Computed values

Compound & Symmetry & Functional & Result \\
\hline
Fe7Al4Ge6 & Im-3m & r2SCAN & magnetic moment on the aluminum atom -0.08 μ_B; magnetic moment on the germanium atom -0.06 μ_B \\
Ni₂RhPt₈ & P1̄ & r2SCAN & magnetic moment on the nickel atom 1.14 μ_B; magnetic moment on the rhodium atom 0.86 μ_B \\
LiScPuCl₆ & P3̄1c & r²SCAN+rVV10 & magnetic moment on the scandium atom 0.21 μ_B; magnetic moment on the plutonium atom 5.29 μ_B \\
La₄RuGe & C2/c & r2SCAN & magnetic moment on the ruthenium atom 0.04 μ_B \\
NiMnVS₄ & Imma & r2SCAN & magnetic moment on the nickel atom -1.02 μ_B; magnetic moment on the manganese atom 3.59 μ_B; magnetic moment on the vanadium atom 1.57 μ_B \\
K₂PaCl₄F₂ & C2/m & r²SCAN+rVV10 & magnetic moment on the protactinium atom 0.76 μ_B \\
Zr₆Co₅Ni & Immm & r2SCAN & magnetic moment on the nickel atom -0.57 μ_B \\
Rb₄LiPa₃S₈ & R3̄m & r²SCAN+rVV10 & magnetic moment on the protactinium atom 1.01 μ_B \\
CrPa(PO₄)₂ & C2/m & r²SCAN+U & magnetic moment on the chromium atom 3.18 μ_B; magnetic moment on the protactinium atom 0.82 μ_B \\
Ni₆RuPt₅ & Immm & r2SCAN & magnetic moment on the ruthenium atom 1.61 μ_B \\
Cs₃Pu₃SbS₈ & R3̄m & r²SCAN+rVV10 & magnetic moment on the plutonium atom 4.51 μ_B \\
CsCeGeSe₄ & P2₁ & r²SCAN+rVV10 & magnetic moment on the cerium atom 1.01 μ_B \\
V3FePt12 & P4/mmm & r2SCAN & magnetic moment on the iron atom 3.62 μ_B \\
MgFeV(P₂O₇)₂ & P1 & r²SCAN+U & magnetic moment on the iron atom 3.95 μ_B; magnetic moment on the vanadium atom -1.54 μ_B \\
TiCoPtAl & F4̄3m & r2SCAN & magnetic moment on the titanium atom 0.15 μ_B; magnetic moment on the cobalt atom 1.69 μ_B; magnetic moment on the platinum atom 0.20 μ_B \\
Yb₃TlN & Pm3̄m & r2SCAN & magnetic moment on the ytterbium atom 0.42 μ_B; magnetic moment on the thallium atom 0.11 μ_B \\
C₂₂H₃₀N₁₂NiO₈ & P1̄ & r²SCAN+rVV10 & magnetic moment on the nickel atom 1.64 μ_B \\
ScZr₁₄Ti & Amm2 & r2SCAN & magnetic moment on the scandium atom -0.04 μ_B; magnetic moment on the titanium atom 0.79 μ_B \\
Li2CrVO4 & P2/m & r²SCAN+U & magnetic moment on the chromium atom 2.41 μ_B; magnetic moment on the vanadium atom -1.49 μ_B \\
LaNiO₃ & Pnma & r²SCAN+U & magnetic moment on the nickel atom 1.19 μ_B \\
Ca2RhZrO6 & P21/c & r2SCAN & magnetic moment on the rhodium atom 0.52 μ_B \\
W₃Co₂₀B₆ & Fm3̄m & r2SCAN & magnetic moment on the boron atom -0.07 μ_B \\
TiNbCo4 & F-43m & r2SCAN & magnetic moment on the titanium atom -0.20 μ_B; magnetic moment on the cobalt atom 1.51 μ_B \\
Sc2ZrCoCu2Al3 & Amm2 & r2SCAN & magnetic moment on the scandium atom 0.04 μ_B; magnetic moment on the zirconium atom 0.06 μ_B; magnetic moment on the cobalt atom 0.58 μ_B \\
TaCr₃Pt₁₂ & P4/mmm & r2SCAN & magnetic moment on the tantalum atom 0.03 μ_B \\
Ce₆NbO₁₂ & R3̄ & r²SCAN+U & magnetic moment on the cerium atom 0.78 μ_B \\
RbPa2Br8 & P-1 & r²SCAN+rVV10 & magnetic moment on the protactinium atom 1.31 μ_B \\
A-site-ordered perovskite YCu₃Mn₄O₁₂ & - & r²SCAN+U & magnetic moment on the copper atom -0.64 μ_B; magnetic moment on the manganese atom 2.88 μ_B; magnetic moment on the oxygen atom -0.10 μ_B \\
NiIr₅ & Cmmm & r2SCAN & magnetic moment on the nickel atom 0.68 μ_B \\
Co₆AlGe & P4/mmm & r2SCAN & magnetic moment on the aluminum atom -0.07 μ_B; magnetic moment on the germanium atom -0.03 μ_B \\
Na₂Cr₂AsS₆ & C2/m & r2SCAN & magnetic moment on the chromium atom 2.65 μ_B; magnetic moment on the arsenic atom -0.05 μ_B \\
Tl2PuF6 & Immm & r²SCAN+U & magnetic moment on the plutonium atom 3.55 μ_B \\